Computed values

crystal	symmetry	system	functional	result
(100)-oriented tetragonal zirconium oxide surface	-	9.0 Å film	DFT-PBEsol	mean distance to the nearest neighbour 2.052 Å; distance between the film's outermost nuclei 7.298 Å; shortest distance between two atoms 2.010 Å
(001)-oriented CoFe surface	Imma, No. 74	4.0 Å film	DFT-PBE	mean distance to the nearest neighbour 2.371 Å; distance between the film's outermost nuclei 2.009 Å; shortest distance between two atoms 2.371 Å
(11-20)-oriented Co2NiSi6 surface	P-3m1, No. 164	5.6 Å film	DFT-PBEsol	mean distance to the nearest neighbour 2.283 Å; distance between the film's outermost nuclei 3.836 Å; shortest distance between two atoms 2.265 Å
AgCuBr2	R3m	(11-20) surface, 4.2 Å film	DFT-PBE	mean distance to the nearest neighbour 2.451 Å; distance between the film's outermost nuclei 2.718 Å; shortest distance between two atoms 2.386 Å
(110)-oriented CrZrN2 surface	P4/mmm, No. 123	6.6 Å film	DFT-PBEsol	mean distance to the nearest neighbour 2.129 Å; distance between the film's outermost nuclei 4.530 Å; shortest distance between two atoms 2.079 Å
(100)-oriented InGa2PAs2 surface	Imm2, No. 44	8.1 Å film	DFT-r2SCAN	mean distance to the nearest neighbour 2.405 Å; distance between the film's outermost nuclei 6.592 Å; shortest distance between two atoms 2.319 Å
AgPbSn	Fmmm	(110) surface, 9.9 Å film	DFT-PBEsol	mean distance to the nearest neighbour 2.903 Å; distance between the film's outermost nuclei 9.027 Å; shortest distance between two atoms 2.813 Å
Si5GeP6	-	2D sheet	DFT-PBE	mean distance to the nearest neighbour 2.286 Å; height between the outermost atoms 4.812 Å; lattice constant a 3.550 Å; lattice constant b 20.66 Å; mean distance from Ge to its 4 nearest neighbours 2.364 Å; mean distance from Si to its 4 nearest neighbours 2.308 Å
(11-20)-oriented SrZn2AsSb surface	P3m1, No. 156	8.7 Å film	DFT-PBEsol	mean distance to the nearest neighbour 2.634 Å; distance between the film's outermost nuclei 7.210 Å; shortest distance between two atoms 2.448 Å
2H-CuAlO2	P63/mmc	(11-20) surface, 4.3 Å film	DFT-PBEsol	mean distance to the nearest neighbour 1.808 Å; distance between the film's outermost nuclei 2.928 Å; shortest distance between two atoms 1.766 Å
(11-20)-oriented BeGePAs surface	R3m, No. 160	7.5 Å film	DFT-PBEsol	mean distance to the nearest neighbour 2.219 Å; distance between the film's outermost nuclei 6.330 Å; shortest distance between two atoms 2.156 Å
(001)-oriented CdSb-type zinc monoantimonide surface	-	12.3 Å film	DFT-PBE	mean distance to the nearest neighbour 2.637 Å; distance between the film's outermost nuclei 10.31 Å; shortest distance between two atoms 2.595 Å